DFT results

Q: What does r²SCAN with HSE06 band edges give for Na on Nb's site in ferroelectric LiNbO3 [R3c] (in the growth that favours it most, with chemical potentials relative to the elements of -2.69 eV for Na and -7.72 eV for Nb) (remark: not checked against measurements)?
A: The formation energy for EF in the middle of the band gap is 3.61 eV.

Q: What does r²SCAN+rVV10 give for an isolated Au adatom on graphene?
A: The d_min(adatom–C) at the saddle point of the lowest-energy hopping path is 2.51 Å, the perpendicular height at the transition state for the most favourable hop, referenced to the clean surface's highest atom is 2.50 Å, the Bader charge in the transition state (TS) of the easiest hop is -0.07 e and the abs(ms) of the adatom from Hirshfeld partitioning, saddle point of the lowest-barrier hop is 0.80 μB.